formula	symmetry	system	theory	remark	surface energy γ [J/m^2]	measured
orthorhombic SbC$_{2}$N$_{2}$F$_{5}$	Cmcm	(1 1 0) facet	r2SCAN+rVV10	-	0.16	-
Ti16Ru15Cu	Fm-3m	(110) surface	DFT (r2SCAN)	-	2.68	-
triclinic Be$_{3}$Zn$_{22}$S$_{24}$	P1	(0 1 -1) facet	DFT (r2SCAN)	-	0.49	-
tetragonal OsW$_{6}$NbTa$_{2}$	P4/mmm	(1 0 5) facet	DFT (r2SCAN)	-	3.21	-
orthorhombic Al$_{2}$Cu$_{3}$Ba	Cmmm	(0 1 0) facet	DFT (r2SCAN)	-	0.70	-
tetragonal ZrSrN$_{2}$	P4/nmm	(1 0 1) facet	DFT (r2SCAN)	-	1.18	-
Na2MgO2	Immm	(100) surface	DFT (r2SCAN)	-	0.56	-
Mg15PtHf16N32	P-4m2	(100) surface	DFT (r2SCAN)	-	1.40	-
Zr4NiGe	I422	(332) surface, no spin	DFT-PBEsol	-	1.95	-
monoclinic VTiO$_{4}$	C2/m	(2 0 -1) facet	r2SCAN+U+rVV10	-	0.98	-
monoclinic Al$_{4}$La$_{4}$BaLi$_{10}$SiO$_{20}$	Cm	(1 0 -1) facet	DFT (r2SCAN)	-	1.25	-
tetragonal Pt$_{6}$Nb$_{2}$B	I4/mcm	(0 0 1) facet	r2SCAN+rVV10	-	1.36	-
rhombohedral Ta$_{4}$GeC$_{3}$	R-3m	(01-15) facet	DFT (r2SCAN)	-	2.17	-
orthorhombic CuY$_{2}$LiSe$_{4}$	Pmc2$_{1}$	(0 1 0) facet	DFT (r2SCAN)	-	0.40	-
beta-stannous tungstate	-	(1 0 0) facet	r2SCAN+U+rVV10	-	0.45	-
orthorhombic In$_{2}$PdBa	Cmcm	(0 1 0) facet	DFT (r2SCAN)	-	0.58	-
Sc3Zn3N	Fd-3m	(110) surface	DFT (r2SCAN)	-	1.68	-
trigonal Al$_{2}$TlS$_{3}$	P-3m1	(0001) facet	DFT (r2SCAN)	-	0.03	-
HfZr2Cl6	Cm	(010) surface	r2SCAN+rVV10	-	1.15	-
Nb4WCN4	Amm2	(001) surface	DFT (r2SCAN)	-	2.87	-
orthorhombic SiO$_{2}$ (silicon dioxide)	Ibam	(1 1 0) facet	DFT (r2SCAN)	-	1.61	SiO2 (amorphous): mean surface energy 0.26 J/m² (siloxane (Si-O-Si) surface)
Li7Ag32AuF40	P4	(100) surface	DFT (r2SCAN)	-	0.43	-
monoclinic Au$_{2}$TbNa$_{2}$Te$_{4}$	C2/m	(1 0 -1) facet	DFT (r2SCAN)	-	0.27	-
tetragonal Os$_{4}$Ta$_{3}$Li	P4/mmm	(1 1 1) facet	DFT (r2SCAN)	-	3.26	-
tetragonal Zn$_{24}$Se$_{6}$S$_{17}$	I-4m2	(1 0 5) facet	DFT (r2SCAN)	may be polar	0.58	-
monoclinic Mo$_{2}$HfO$_{6}$	P2$_{1}$/c	(1 1 -1) facet	DFT (r2SCAN)	-	1.39	-
hexagonal TiScN$_{2}$	P6$_{3}$/mmc	(20-21) facet	DFT (r2SCAN)	-	2.13	-
rhombohedral Co$_{16}$Nb$_{15}$TiGe$_{12}$Si$_{4}$	R3m	(21-31) facet, spin polarization neglected	DFT (r2SCAN)	-	2.68	-
triclinic WNb$_{11}$Ga$_{3}$MnO$_{36}$	P1	(0 0 1) facet	DFT (r2SCAN)	may be polar	0.65	-
PbVO3(OH)	P-1	(01-1) surface	r2SCAN+rVV10	-	0.43	-
normal spinel magnesium orthostannate	-	(2 1 0) facet	DFT (r2SCAN)	-	1.81	-
hexagonal W$_{3}$TaN$_{6}$	P6$_{3}$/mcm	(10-12) facet	DFT (r2SCAN)	-	2.24	-